Calculated properties

C in Fd-3m, (Ge_C–N_C) defect complex, charge 0, spin 1/2, about Cs symmetry, nucleus: C with 4 C at 1.54 to 1.55 Å, 2.52 Å from the atom with the most spin, mean of 2 alike | PBEsol on HSE06 geometries | isotropic ¹³C hyperfine coupling constant: 11.2 MHz | ¹³C anisotropic hyperfine parameter b (A∥ = a + 2b): 1.10 MHz | integrated spin magnetization in the atom's Voronoi volume: 0.009 electrons
4H-SiC in P6_3mc, Re_Si, 4H polytype, charge 0, spin 1/2, on the hexagonal site of Si, about Cs symmetry, nucleus: C with 3 Si at 1.86 to 1.87 Å and 1 Re at 2.01 Å, 2.01 Å from the atom with the most spin | PBEsol on HSE06 geometries (remark: a mean over unlike nuclei or directions) | isotropic ¹³C hyperfine coupling constant: -8.49 MHz | ¹³C anisotropic hyperfine parameter b (A∥ = a + 2b): 3.00 MHz | integrated spin magnetization in the atom's Voronoi volume: 0.043 electrons